When AuBi in R-3m is calculated with r²SCAN+rVV10, the ΔH$_{f}$ is 0.03 eV/atom.
When full-Heusler LiIrGa$_{2}$ is calculated with PBE, the ΔH$_{f}$ is -0.48 eV/atom.
We ran r²SCAN+rVV10 on orthorhombic Ba$_{8}$Ge$_{8}$H$_{3}$ in Cmm2 and found that its ΔH$_{f}$ is -0.67 eV/atom.
When 3R-NbS$_{2}$ is calculated with optB86b-vdW, the ΔH$_{f}$ is -1.13 eV/atom. As measured, NbS2 (phase not stated) has a formation enthalpy of -356 kJ/mol (298.15 K).
When orthorhombic La$_{2}$ThBi$_{3}$ in Immm is calculated with r²SCAN+rVV10, the ΔH$_{f}$ is -1.14 eV/atom.
We ran r2SCAN on glaserite-type Na$_{2}$BaMg(PO$_{4}$)$_{2}$ in P$\bar{3}$m1 and found that its ΔH$_{f}$ is -2.80 eV/atom.
We ran HSE06 on tetragonal Th$_{2}$N$_{2}$Te in I4/mmm and found that its ΔH$_{f}$ is -1.98 eV/atom.
When rhombohedral GaAlPSe in R3m is calculated with optB86b-vdW, the ΔH$_{f}$ is -0.60 eV/atom.
We ran r2SCAN on orthorhombic ordered AlAs$_{0.8}$P$_{0.2}$ in Cmc2$_{1}$ and found that its ΔH$_{f}$ is -0.64 eV/atom.
We ran HSE06+D3 on monoclinic YOAt in C2/m and found that its ΔH$_{f}$ is -2.83 eV/atom.
When trigonal Ca$_{2}$Th$_{3}$ in P$\bar{3}$m1 is calculated with r²SCAN+rVV10, the ΔH$_{f}$ is 0.12 eV/atom.
We ran r2SCAN on SrZnSnS4 in I-4 and found that its ΔH$_{f}$ is -1.17 eV/atom.
When monoclinic LaTaO$_{2}$F$_{4}$ in P2$_{1}$/m is calculated with r²SCAN+rVV10, the ΔH$_{f}$ is -3.86 eV/atom.
We ran r2SCAN on cubic pyrochlore Cd$_{2}$Nb$_{2}$O$_{7}$ and found that its ΔH$_{f}$ is -2.35 eV/atom.
When tetragonal Ta$_{4}$Si$_{5}$As$_{3}$ in P4mm is calculated with r2SCAN, the ΔH$_{f}$ is -0.50 eV/atom.
We ran LDA on Cu6Ga4S9 in Cm and found that its ΔH$_{f}$ is -0.53 eV/atom.
When gamma-InSe in R3m is calculated with r²SCAN+rVV10, the ΔH$_{f}$ is -0.65 eV/atom. As measured, it has a formation enthalpy of -118 kJ/mol (rhombohedral, 298 K).
We ran r²SCAN+rVV10 on LaPt3B in P4mm and found that its ΔH$_{f}$ is -0.97 eV/atom.
We ran r2SCAN on TbAl3 in Pm-3m and found that its ΔH$_{f}$ is -0.45 eV/atom.
When tetragonal AcNiGe in P4/nmm is calculated with r2SCAN, the ΔH$_{f}$ is -0.61 eV/atom.
We ran r2SCAN on Pt2SnSb in Pnma and found that its ΔH$_{f}$ is -0.52 eV/atom.
We ran r²SCAN+rVV10 on orthorhombic SrPt in Cmcm and found that its ΔH$_{f}$ is -0.82 eV/atom.
We ran PBE on Nb3Rh17 in R-3m and found that its ΔH$_{f}$ is -0.30 eV/atom.
We ran r²SCAN+rVV10 on cubic K$_{2}$Sn$_{2}$O$_{3}$ in I2$_{1}$3 and found that its ΔH$_{f}$ is -1.64 eV/atom.
When monoclinic Zn$_{3}$S$_{2}$F$_{2}$ in C2/c is calculated with r²SCAN+rVV10, the ΔH$_{f}$ is -1.64 eV/atom.
When TiV2Ru5Ge2 in I4/mmm is calculated with r2SCAN, the ΔH$_{f}$ is -0.54 eV/atom.
When orthorhombic BaCrO$_{4}$ in Pnma is calculated with r²SCAN+U, the ΔH$_{f}$ is -2.51 eV/atom. Measurements on it find a formation enthalpy of -2.4667 eV/atom (298 K).
We ran r2SCAN on LuCu3S3 in R-3 and found that its ΔH$_{f}$ is -0.98 eV/atom.
We ran r2SCAN on ScAlN2 in R-3m and found that its ΔH$_{f}$ is -1.72 eV/atom.
We ran r2SCAN on cubic RhPdAl$_{2}$ in Fm$\bar{3}$m and found that its ΔH$_{f}$ is -0.97 eV/atom.
When monoclinic PdS$_{6}$Cl$_{2}$ in P2$_{1}$/c is calculated with vdW-DF3-opt2, the ΔH$_{f}$ is -0.20 eV/atom.
We ran r2SCAN on tetragonal ScSbO$_{4}$ in I4$_{1}$md and found that its ΔH$_{f}$ is -2.53 eV/atom.